{"compound": "Nb5Ta6", "space_group": "C2/m", "method": "r2SCAN meta-GGA", "lowest plasmon excitation energy [eV]": 13.74}
{"compound": "Pd3Ti2", "space_group": "Cmcm", "method": "r2SCAN meta-GGA", "lowest plasmon excitation energy [eV]": 10.80, "width of the hyperbolic region [eV]": 0.00}
{"compound": "Mo3Cu2Se4", "space_group": "P-1", "method": "r2SCAN meta-GGA", "lowest plasmon excitation energy [eV]": 20.74, "width of the hyperbolic region [eV]": 0.00}
{"compound": "Sc2S3-type Yb2Se3", "method": "r2SCAN+rVV10", "lowest plasmon excitation energy [eV]": 16.06, "width of the hyperbolic region [eV]": 0.00}